Computed values

When the (100) surface of Y4SiS3 (space group I4/mmm) is calculated with DFT-r2SCAN, the surface energy σ is 0.73 J/m2. We ran DFT-r2SCAN on the (100) facet of Na5Ca2Al(PO4)4 (space group Cc) (remark: perhaps lowered by a distortion) and found that its surface energy σ is 0.80 J/m2. We ran DFT-r2SCAN on the (100) facet of Li3RhAl4 (space group I4/mmm) and found that its surface energy σ is 1.04 J/m2. When the (011) facet of Co2Al9 (space group P21/c) (no spin) is calculated with DFT-r2SCAN, the surface energy σ is 1.52 J/m2.